a-SiO2 in the dried state (surface concentration of free OH: 1.4/nm²) with Si sites that are strained and exposed, reaction BCl3 → BCl2* + Cl* (opening one of the surface's Si-O bonds), slab cell with a surface area of 1.45 nm² | r2SCAN+rVV10 (remark: this method missed its lab check on barriers; one patch of a glass that a learned potential made; the slab has a lower form) | activation barrier (from the adsorbed state) 0.29 eV | transition-state energy (relative to the separated reactants) -0.31 eV
Si(100)-(2×1):H with one H per dimer atom, reaction BCl3 → BCl2* + Cl* (opening one of the surface's Si-Si bonds), slab cell with a surface area of 1.18 nm² | HSE06-D3(BJ)//r2SCAN+rVV10 (remark: r2SCAN+rVV10 missed its lab check on barriers) | activation barrier (from the adsorbed state) 1.83 eV | transition-state energy (relative to the separated reactants) 1.48 eV
β-Si3N4(0001) facet functionalized with F at 6.0/nm² and NH at 6.0/nm², ligand transfer F* + SiCl4 → Cl* + SiFCl3, which hands Cl to a top Si atom (originally bonded to 3 N and 1 F), A = 1.50 nm² per surface cell | HSE06-D3(BJ)//r2SCAN+rVV10 (remark: r2SCAN+rVV10 missed its lab check on barriers) | activation barrier (from the adsorbed state) 2.39 eV | transition-state energy (relative to the separated reactants) 1.93 eV | reverse barrier (from the adsorbed products) 2.35 eV | overall barrier (largest rise from any state to a later one, desorption included) 2.39 eV
Si(001)-(2×1)-Cl surface, reaction GeH2(g) + Cl* → GeH2Cl* (insertion in a surface bond) at a surface Ge atom next to Ge, lateral cell area of 2.36 nm² | r2SCAN+rVV10 (remark: not checked against measurements; a barrierless path may exist) | activation barrier (from the adsorbed state) 0.04 eV | transition-state energy (relative to the separated reactants) -0.55 eV | reverse barrier 1.80 eV | overall barrier (largest rise from any state to a later one) 0.04 eV